First-principles data

GGA-PBEsol predicts that Y2BiO2 (space group #139) has a N(E) within ~0.4 eV of EF of 0.119 states/eV per atom.